Relaxed structures from a DFT study of these cases:
- MoCl5 adsorbed on a full inhibitor layer of octylphosphonic acid (bound by OctPO3H2 → PC8H18O3* + ½ H2; 5.9 per nm²) on bare Mo(110)
- the reaction [C8H17O3P]H* + MoCl5 → [C8H17O3P]MoCl4* + HCl at a full inhibitor layer of octylphosphonic acid (bound by OctPO3H2 → PC8H18O3* + ½ H2; 5.9 per nm²) on bare Mo(110)
- the reaction MoCl5 → MoCl4* + Cl* at a full inhibitor layer of octylphosphonic acid (bound by OctPO3H2 → PC8H18O3* + ½ H2; 5.9 per nm²) on bare Mo(110)
- MoCl5 adsorbed on a full inhibitor layer of octylphosphonic acid (bound by OctPO3H2 → PC8H18O3* + ½ H2; 5.9 per nm²), less one molecule per cell, on bare Mo(110)
- the reaction [C8H17O3P]H* + MoCl5 → [C8H17O3P]MoCl4* + HCl at a full inhibitor layer of octylphosphonic acid (bound by OctPO3H2 → PC8H18O3* + ½ H2; 5.9 per nm²), less one molecule per cell, on bare Mo(110)
- the reaction MoCl5 → MoCl4* + Cl* at a full inhibitor layer of octylphosphonic acid (bound by OctPO3H2 → PC8H18O3* + ½ H2; 5.9 per nm²), less one molecule per cell, on bare Mo(110)

They can include metastable forms and reference structures, such as a clean host or a free molecule. Learned potentials proposed many of the starting structures, and made any amorphous part.

A slab (C64Cl5H144Mo89O24P8, net moment 1.6 μB), relaxed in r2SCAN+rVV10 with the first 44 atoms held:
334
Lattice="12.9631 0 0 -6.1003 11.8623 0 0 0 35" pbc="T T F"
Mo 6.482 0 6
Mo 9.15 0.539 6
Mo 11.819 1.078 6
Mo 1.525 1.618 6
Mo 4.194 2.157 6
Mo 6.863 2.696 6
Mo 9.532 3.235 6
Mo -0.762 3.774 6
Mo 1.906 4.314 6
Mo 4.575 4.853 6
Mo 7.244 5.392 6
Mo -3.05 5.931 6
Mo -0.381 6.47 6
Mo 2.288 7.01 6
Mo 4.957 7.549 6
Mo 7.625 8.088 6
Mo -2.669 8.627 6
Mo 0 9.166 6
Mo 2.669 9.706 6
Mo 5.338 10.245 6
Mo -4.957 10.784 6
Mo -2.288 11.323 6
Mo 0 0 8.223
Mo 2.669 0.539 8.223
Mo 5.338 1.078 8.223
Mo 8.007 1.618 8.223
Mo 10.676 2.157 8.223
Mo 0.381 2.696 8.223
Mo 3.05 3.235 8.223
Mo 5.719 3.774 8.223
Mo 8.388 4.314 8.223
Mo -1.906 4.853 8.223
Mo 0.763 5.392 8.223
Mo 3.431 5.931 8.223
Mo 6.1 6.47 8.223
Mo 8.769 7.01 8.223
Mo -1.525 7.549 8.223
Mo 1.144 8.088 8.223
Mo 3.813 8.627 8.223
Mo 6.482 9.166 8.223
Mo -3.813 9.706 8.223
Mo -1.144 10.245 8.223
Mo 1.525 10.784 8.223
Mo 4.194 11.323 8.223
Mo 11.814 1.088 10.445
Mo 7.615 8.091 10.45
Mo -2.675 8.621 10.438
Mo 2.666 9.702 10.439
Mo -2.283 11.333 10.438
Mo 0.392 11.856 10.426
Mo 9.161 0.543 10.465
Mo 1.528 1.617 10.462
Mo 4.182 2.152 10.469
Mo 6.864 2.714 10.456
Mo 9.531 3.248 10.453
Mo -0.755 3.774 10.458
Mo 1.893 4.318 10.46
Mo 4.58 4.848 10.468
Mo 7.24 5.394 10.461
Mo 9.912 5.925 10.453
Mo -0.387 6.474 10.451
Mo 2.291 6.998 10.463
Mo 4.959 7.545 10.499
Mo 0.006 9.164 10.452
Mo 5.338 10.23 10.464
Mo -4.961 10.8 10.46
Mo 5.33 1.038 12.513
Mo -3.833 9.737 12.49
Mo 8.082 1.573 12.584
Mo 10.641 2.202 12.628
Mo 3.03 3.207 12.571
Mo 8.334 4.258 12.616
Mo -1.914 4.928 12.624
Mo 0.721 5.42 12.638
Mo 6.06 6.459 12.609
Mo 8.81 7.009 12.607
Mo -1.601 7.616 12.573
Mo 1.165 8.115 12.637
Mo 3.766 8.612 12.632
Mo -1.06 10.258 12.584
Mo 1.461 10.807 12.585
Mo 4.223 11.287 12.607
Mo 6.863 11.848 12.576
Mo 2.7 0.537 12.731
Mo 0.342 2.668 12.651
Mo 5.794 3.739 12.653
Mo 3.464 5.839 12.676
Mo 6.555 9.177 12.743
O 7.79 0.167 14.435
O 5.582 2.282 14.402
O -1.454 8.927 14.416
O 3.072 2.01 14.535
O 6.301 7.846 14.45
O -3.503 10.9 14.46
O 6.973 10.652 14.571
O 0.74 5.507 14.733
O 3.831 8.229 14.726
O 0.135 2.521 14.828
O 10.554 2.48 14.786
O -2.065 5.29 14.843
O 3.247 5.264 14.805
O 8.793 6.785 14.76
O 4.09 11.358 14.825
O 0.947 8.335 14.865
H 9.294 3.494 14.995
O 8.647 4.269 14.987
H -2.088 11.616 15.234
P 4.402 1.876 15.305
P 9.498 5.587 15.376
P 5.119 7.859 15.449
H 8.528 8.306 15.396
P -4.692 10.533 15.388
P -0.437 8.492 15.5
H 1.97 9.406 15.483
P 2.707 11.507 15.47
H 11.261 0.195 15.595
P -1.144 2.275 15.632
P 1.938 5.223 15.621
H 4.422 5.846 15.565
H -1.046 6.39 15.56
H 1.239 3.204 15.664
O 4.56 0.378 15.77
O -4.468 9.108 15.986
O 5.07 6.428 16.085
O 2.254 10.154 16.087
O 11.802 0.822 16.189
O -0.936 7.168 16.171
O 1.759 3.814 16.274
H 1.563 0.728 16.504
H 5.686 9.906 16.473
H 9.148 1.677 16.641
H 4.571 3.83 16.602
H -0.144 10.575 16.598
H 2.432 7.258 16.69
C 4.43 2.774 16.843
H -0.854 4.304 16.768
C 5.298 8.956 16.846
C 8.766 0.692 16.918
C -0.492 9.591 16.91
C -4.699 11.564 16.853
C 2.042 6.299 17.037
H 7.699 0.818 17.129
C -1.173 3.309 17.087
H 4.259 9.154 17.137
H -1.561 9.682 17.132
H 3.419 2.684 17.246
H 7.318 5.334 17.214
C 9.426 5.814 17.161
H -5.724 11.543 17.224
H 1.009 6.472 17.35
H 9.377 6.9 17.299
H 10.738 3.385 17.385
H 6.457 2.58 17.584
H -2.6 5.492 17.614
H -2.705 11.311 17.676
H 8.353 4.056 17.83
C 8.211 5.145 17.821
H 7.127 8.295 17.778
C 5.441 2.32 17.899
H 3.883 5.555 17.9
H 1.303 8.892 17.896
H 4.418 11.743 17.897
H 5.402 1.232 18.017
H 0.678 2.605 17.956
C 6.078 8.437 18.047
C -3.744 11.195 17.992
C 9.487 0.134 18.149
C 2.854 5.751 18.209
C 0.263 9.101 18.153
C -0.341 2.831 18.275
H 5.689 7.458 18.341
H -3.887 10.143 18.262
H 2.433 4.796 18.538
H -0.175 8.16 18.499
H 2.901 11.067 18.463
H -0.762 1.903 18.672
H 0.062 4.839 18.942
H 6.302 10.398 18.913
H 0.592 11.089 18.919
H 2.254 1.261 18.954
H 9.865 2.098 18.95
H 3.246 7.701 19.024
H 5.132 4.078 19.098
C 2.108 0.207 19.22
C 5.118 2.99 19.232
C 7.97 5.656 19.238
H 7.857 6.742 19.199
C 5.968 9.399 19.223
C 9.487 1.128 19.303
C 0.235 10.118 19.291
C -0.301 3.893 19.367
C 2.866 6.73 19.371
H 1.057 0.118 19.523
H 4.086 2.739 19.512
H 4.911 9.513 19.499
H 8.457 1.308 19.63
H 7.007 5.267 19.589
H -0.8 10.276 19.611
H -1.321 4.089 19.718
H 1.837 6.913 19.704
H 10.01 5.708 19.967
H 4.053 0.038 20.118
H 11.348 0.455 20.149
H 7.076 2.899 20.117
H 1.612 3.386 20.21
H 4.743 6.119 20.217
H 7.827 8.882 20.172
H 2.115 9.528 20.163
C 9.032 5.318 20.277
C 6.048 2.611 20.373
H 9.141 4.228 20.358
C 6.763 8.956 20.439
C -3.092 11.717 20.398
C 10.326 0.67 20.487
H 6.055 1.519 20.496
C 0.571 3.492 20.546
C 3.702 6.251 20.544
C 1.08 9.696 20.491
H -3.17 10.64 20.607
H 6.453 7.945 20.73
H 0.269 2.495 20.893
H 3.356 5.257 20.859
H 0.724 8.729 20.866
H 3.831 11.581 20.867
H 10.749 2.644 21.239
H 1.388 11.688 21.245
H 6.889 10.907 21.334
H 0.826 5.463 21.394
H 4.006 8.195 21.401
H 2.782 1.709 21.464
C 10.367 1.687 21.619
H 5.655 4.357 21.565
C 8.673 5.903 21.64
H 8.619 6.994 21.557
C 6.608 9.888 21.628
C 1.073 10.708 21.631
C 2.694 0.635 21.667
C 5.662 3.268 21.692
C 0.507 4.463 21.717
C 3.662 7.204 21.726
H 1.646 0.47 21.947
H 4.631 2.991 21.949
H 7.662 5.572 21.912
H 5.548 9.944 21.909
H 9.342 1.886 21.957
H -0.537 4.566 22.036
H 2.622 7.341 22.049
H 0.045 10.839 21.99
H 12.258 1.134 22.487
H -2.318 5.866 22.511
H 2.991 10.155 22.451
H 4.639 0.456 22.563
H 7.617 3.171 22.578
H 2.406 3.965 22.603
H 5.531 6.572 22.595
H -4.467 9.448 22.565
C 3.594 0.268 22.84
C 11.212 1.24 22.804
C 6.585 2.897 22.842
C 9.63 5.534 22.764
C 7.43 9.468 22.836
C 1.966 10.328 22.807
C 1.349 4.008 22.901
H 9.677 4.442 22.856
C 4.493 6.746 22.914
H 6.584 1.809 22.972
H -2.578 11.054 23.042
H 10.893 0.241 23.118
H 7.173 8.438 23.116
H 1.071 2.977 23.157
H 1.629 9.378 23.238
H 4.118 5.777 23.267
H 8.376 0.492 23.446
H -1.52 3.195 23.667
H 4.882 8.699 23.703
H -5.516 11.415 23.729
H 3.352 2.119 23.894
H 1.486 5.917 23.9
C 1.987 11.396 23.895
C 11.135 2.193 23.989
H 6.222 4.653 24.026
H -3.71 7.232 24.027
C 7.235 10.384 24.034
C 3.275 1.048 24.109
C 1.209 4.884 24.139
C 9.227 6.14 24.103
C 4.469 7.749 24.057
C 6.219 3.566 24.16
H 10.087 2.283 24.299
H 8.185 5.873 24.316
H 3.429 7.955 24.325
H 6.179 10.374 24.327
H 0.967 11.532 24.274
H 2.229 0.874 24.387
H 5.191 3.297 24.428
H 0.154 4.919 24.434
Cl -0.987 8.736 24.664
H 3.941 10.909 24.701
H 0.074 1.68 24.898
H -3.801 9.989 24.942
H 5.23 0.834 25.019
H 8.189 3.466 25.049
H 3.111 4.386 25.057
H -1.804 5.943 25.057
H 6.273 7.077 25.066
C 2.919 11.074 25.054
C 11.983 1.761 25.176
C -4.858 10.005 25.216
C 4.178 0.688 25.279
C 7.162 3.185 25.291
C 2.046 4.384 25.308
C -2.849 5.693 25.254
C 5.222 7.282 25.292
H 10.059 4.613 25.408
H 7.148 2.107 25.473
H 11.667 0.787 25.555
H 1.773 3.361 25.578
H 7.858 9.009 25.59
H 2.604 10.17 25.575
H -2.05 11.507 25.573
H 4.781 6.367 25.693
H 9.045 0.027 25.78
H -1.05 2.479 25.996
H -4.97 10.703 26.047
H 5.191 8.034 26.083
H 3.964 1.306 26.154
H 6.894 3.684 26.224
H 1.912 5.016 26.185
H -3.133 6.18 26.188
Cl 1.715 7.812 26.238
Mo -0.439 8.545 26.873
Cl -2.594 9.18 27.507
Cl 0.437 10.387 27.802
Cl -0.661 6.632 28.041

A slab (C64H144Mo88O24P8), relaxed in r2SCAN+rVV10 with the first 44 atoms held:
328
Lattice="12.9631 0 0 -6.1003 11.8623 0 0 0 35" pbc="T T F"
Mo 6.482 0 6
Mo 9.15 0.539 6
Mo 11.819 1.078 6
Mo 1.525 1.618 6
Mo 4.194 2.157 6
Mo 6.863 2.696 6
Mo 9.532 3.235 6
Mo -0.762 3.774 6
Mo 1.906 4.314 6
Mo 4.575 4.853 6
Mo 7.244 5.392 6
Mo -3.05 5.931 6
Mo -0.381 6.47 6
Mo 2.288 7.01 6
Mo 4.957 7.549 6
Mo 7.625 8.088 6
Mo -2.669 8.627 6
Mo 0 9.166 6
Mo 2.669 9.706 6
Mo 5.338 10.245 6
Mo -4.957 10.784 6
Mo -2.288 11.323 6
Mo 0 0 8.223
Mo 2.669 0.539 8.223
Mo 5.338 1.078 8.223
Mo 8.007 1.618 8.223
Mo 10.676 2.157 8.223
Mo 0.381 2.696 8.223
Mo 3.05 3.235 8.223
Mo 5.719 3.774 8.223
Mo 8.388 4.314 8.223
Mo -1.906 4.853 8.223
Mo 0.763 5.392 8.223
Mo 3.431 5.931 8.223
Mo 6.1 6.47 8.223
Mo 8.769 7.01 8.223
Mo -1.525 7.549 8.223
Mo 1.144 8.088 8.223
Mo 3.813 8.627 8.223
Mo 6.482 9.166 8.223
Mo -3.813 9.706 8.223
Mo -1.144 10.245 8.223
Mo 1.525 10.784 8.223
Mo 4.194 11.323 8.223
Mo 11.813 1.086 10.445
Mo -2.676 8.621 10.437
Mo 2.667 9.701 10.441
Mo -2.283 11.333 10.438
Mo 0.391 11.856 10.427
Mo 9.16 0.543 10.465
Mo 1.526 1.617 10.463
Mo 4.182 2.152 10.469
Mo 6.863 2.714 10.456
Mo 9.53 3.248 10.454
Mo -0.756 3.774 10.461
Mo 1.892 4.317 10.46
Mo 4.579 4.848 10.469
Mo 7.24 5.393 10.464
Mo 9.912 5.925 10.453
Mo -0.386 6.473 10.451
Mo 2.291 6.999 10.465
Mo 4.96 7.544 10.5
Mo 7.616 8.092 10.452
Mo 0.007 9.165 10.453
Mo 5.338 10.23 10.466
Mo -4.961 10.799 10.461
Mo 5.33 1.038 12.514
Mo -3.831 9.738 12.491
Mo 8.078 1.575 12.582
Mo 10.642 2.202 12.627
Mo 0.34 2.666 12.647
Mo 3.033 3.205 12.567
Mo 8.336 4.261 12.614
Mo -1.915 4.928 12.624
Mo 0.725 5.42 12.635
Mo 6.063 6.461 12.612
Mo 8.807 7.007 12.607
Mo -1.598 7.614 12.565
Mo 1.166 8.116 12.636
Mo 3.766 8.609 12.635
Mo -1.063 10.256 12.583
Mo 1.462 10.809 12.586
Mo 4.221 11.289 12.605
Mo 6.863 11.845 12.578
Mo 2.699 0.535 12.729
Mo 5.788 3.741 12.652
Mo 3.461 5.84 12.676
Mo 6.553 9.175 12.741
O 5.585 2.275 14.419
O -1.465 8.915 14.423
O 7.787 0.168 14.458
O 6.303 7.855 14.477
O -3.496 10.897 14.48
O 3.063 2.029 14.554
O 6.971 10.66 14.6
O 0.739 5.517 14.746
O 10.552 2.482 14.802
O 3.253 5.282 14.838
O 8.789 6.791 14.778
O 3.828 8.249 14.752
O 0.143 2.524 14.853
O -2.06 5.295 14.873
O 0.948 8.338 14.891
O 4.095 11.355 14.851
H 9.3 3.496 14.994
O 8.648 4.267 15.011
H -2.084 11.627 15.245
P 4.395 1.884 15.305
P 9.494 5.589 15.376
H 8.531 8.311 15.417
P -4.688 10.533 15.395
P 5.118 7.876 15.461
P -0.446 8.488 15.497
H 1.955 9.411 15.504
P 2.708 11.505 15.477
H 11.253 0.197 15.608
P -1.143 2.275 15.634
P 1.935 5.237 15.628
H 4.413 5.869 15.593
H -1.081 6.395 15.581
H 1.232 3.219 15.684
O 4.531 0.394 15.808
O -4.469 9.111 16.012
O 5.057 6.453 16.123
O 2.251 10.157 16.111
O 11.794 0.826 16.208
O -0.941 7.173 16.193
O 1.747 3.833 16.3
H 1.574 0.733 16.507
H 5.697 9.926 16.484
H 9.158 1.678 16.648
H 4.592 3.85 16.586
H -0.154 10.586 16.567
H 2.422 7.276 16.699
C 4.432 2.799 16.84
H -0.862 4.306 16.779
C 8.771 0.696 16.93
C 5.298 8.982 16.861
C -0.511 9.609 16.892
C -4.698 11.573 16.863
C 2.027 6.319 17.049
H 7.704 0.827 17.141
C -1.181 3.311 17.095
H 4.259 9.187 17.143
H -1.58 9.709 17.107
H 3.419 2.732 17.24
H 7.308 5.353 17.216
C 9.419 5.819 17.168
H -5.726 11.561 17.224
H 9.376 6.905 17.306
H 10.728 3.386 17.388
H 0.992 6.495 17.352
H 6.453 2.589 17.586
H -2.61 5.49 17.62
H -2.712 11.329 17.701
H 8.333 4.068 17.83
C 8.2 5.157 17.823
H 7.123 8.334 17.807
C 5.434 2.341 17.899
H 3.864 5.583 17.918
H 1.274 8.905 17.886
H 4.427 11.76 17.904
H 5.387 1.253 18.018
H 0.672 2.628 17.963
C -3.752 11.21 18.01
C 6.07 8.465 18.068
C 0.237 9.134 18.14
C 9.493 0.138 18.158
C 2.834 5.776 18.225
C -0.352 2.831 18.281
H -3.893 10.158 18.282
H 5.687 7.48 18.352
H -0.214 8.205 18.504
H 2.917 11.062 18.462
H 2.414 4.82 18.553
H -0.758 1.889 18.663
H 0.62 11.123 18.873
H 2.231 1.28 18.96
H 9.87 2.09 18.984
H 0.019 4.833 18.97
H 3.228 7.725 19.04
H 6.281 10.418 18.955
H 5.134 4.102 19.093
C 2.091 0.227 19.233
C 5.118 3.015 19.231
C 7.954 5.669 19.239
H 7.847 6.756 19.198
C 9.484 1.119 19.322
C 5.945 9.417 19.253
C 0.227 10.172 19.257
C -0.334 3.879 19.385
C 2.842 6.757 19.386
H 1.039 0.135 19.535
H 4.085 2.768 19.516
H 4.885 9.527 19.519
H 8.451 1.301 19.639
H 6.989 5.286 19.591
H -0.807 10.368 19.561
H -1.359 4.059 19.731
H 1.811 6.944 19.711
H 9.996 5.706 19.953
H 4.034 0.082 20.135
H 7.081 2.917 20.099
H 11.339 0.452 20.185
H 1.578 3.382 20.231
H 7.796 8.895 20.208
H 2.077 9.545 20.162
C 9.017 5.33 20.277
H 4.715 6.161 20.25
C 6.054 2.639 20.367
H 9.118 4.24 20.37
C -3.109 11.754 20.416
C 10.309 0.646 20.512
H 6.056 1.548 20.499
C 6.731 8.962 20.472
C 1.042 9.74 20.471
C 0.537 3.486 20.567
C 3.669 6.276 20.565
H -3.176 10.679 20.632
H 6.424 7.944 20.744
H 0.657 8.782 20.844
H 0.238 2.492 20.924
H 3.333 5.274 20.863
H 3.822 11.543 20.865
H 1.436 11.711 21.243
H 10.704 2.606 21.305
H 0.779 5.47 21.374
H 6.856 10.896 21.403
H 2.744 1.753 21.465
H 5.675 4.398 21.541
H 8.601 7.026 21.521
H 3.939 8.211 21.455
C 8.678 5.939 21.633
C 1.04 10.755 21.608
C 2.672 0.681 21.679
C 10.321 1.642 21.663
C 5.686 3.312 21.684
C 0.469 4.475 21.721
C 6.576 9.873 21.68
C 3.602 7.212 21.76
H 7.678 5.6 21.939
H 0.006 10.951 21.913
H 1.627 0.504 21.968
H 9.289 1.83 21.986
H 4.66 3.036 21.962
H -0.576 4.576 22.04
H 5.517 9.922 21.968
H 2.554 7.333 22.066
H -2.293 5.971 22.444
H 12.193 1.052 22.547
H 7.655 3.237 22.539
H 2.88 10.102 22.522
H 4.624 0.556 22.565
H 2.372 4.002 22.612
H 5.477 6.649 22.649
H -4.495 9.404 22.582
C 9.671 5.625 22.741
C 3.586 0.341 22.849
C 6.631 2.964 22.824
C 1.846 10.311 22.823
C 11.149 1.188 22.858
C 1.317 4.062 22.915
H 9.75 4.538 22.869
C 4.425 6.743 22.95
C 7.408 9.427 22.873
H 6.638 1.877 22.974
H -2.557 11.123 23.047
H 7.147 8.394 23.135
H 10.805 0.199 23.187
H 1.036 3.045 23.221
H 4.105 5.734 23.239
H 1.447 9.36 23.199
H 8.363 0.418 23.571
H -1.524 3.145 23.692
H 1.461 6.015 23.802
H 4.627 8.681 23.84
H -5.509 11.354 23.809
H 3.297 2.179 23.913
H -3.746 7.351 23.932
C 1.849 11.338 23.948
C 11.093 2.16 24.028
H 6.282 4.74 23.978
C 3.256 1.106 24.123
C 6.284 3.656 24.136
C 1.186 4.998 24.109
C 9.292 6.268 24.069
C 4.327 7.674 24.15
C 7.247 10.318 24.096
H 0.814 11.555 24.235
H 10.047 2.293 24.329
H 2.221 0.896 24.415
H 5.259 3.393 24.424
H 0.134 5.043 24.409
H 8.288 5.93 24.355
H 6.2 10.303 24.421
H 3.277 7.756 24.457
H -3.763 9.932 24.949
H 3.678 10.687 24.916
H 5.224 1.022 25.021
H 0.01 1.616 24.962
H 8.265 3.606 25.008
H 3.096 4.528 25.026
H -1.697 6.362 24.956
H 6.229 7.145 25.046
C 11.918 1.716 25.228
C -2.688 5.966 25.19
C 2.636 10.894 25.173
C 4.191 0.778 25.278
C 7.245 3.306 25.262
C 2.037 4.569 25.297
H 10.379 4.888 25.346
C 5.176 7.227 25.331
C -4.813 9.919 25.254
H 7.258 2.229 25.451
H -1.945 11.577 25.528
H 11.579 0.746 25.601
H 1.749 3.573 25.642
H 7.921 8.908 25.602
H 2.217 9.98 25.601
H 4.858 6.246 25.695
H -1.113 2.433 26.049
H 2.632 11.661 25.952
H 1.935 5.258 26.137
H -3.007 6.409 26.135
H -4.921 10.598 26.102
H 3.933 1.342 26.177
H 6.975 3.806 26.195
H 5.11 7.931 26.163
